Calculated properties

Task: estimate the r2SCAN+rVV10 result for the reaction Si-O + HCl → Si-Cl + H-O of one molecule with one Si-O bond in amorphous carbon-doped silicon oxide (SiCOH) with a methyl/Si molar ratio of unity (represented by Si₂₂C₂₂O₃₃H₆₆) (single typical site: bond length 1.63 Å, Si under attack with 3 O and 1 C neighbors, departing O with 2 Si neighbors and a bond angle of 145°) (remark: barely checked against measurements; the glass is a bond-switching model; probably about 0.2 eV too low, to judge by coupled cluster on molecules).
Answer: transition-state energy relative to the gas-phase molecule and pristine glass 1.28 eV and activation barrier ΔE‡ referenced to the molecule's most stable precursor state at the bond 1.77 eV

Q: What does HSE06 give for V_O with 2 N substituting for 2 adjacent O, near the amorphous Al₂O₃/amorphous InGa₃Zn₂O₈ interface (a-Al₂O₃ side of interface 1, d = 0.7 Å) (remark: one site in one model; shallow levels aren't counted; includes a wider rearrangement of the stack)?
A: The thermodynamically stable charge state with E_F at the valence band maximum of amorphous InGa₃Zn₂O₈ is 4 e and the q at E_F = E_CBM of amorphous InGa₃Zn₂O₈ is 0.00 e.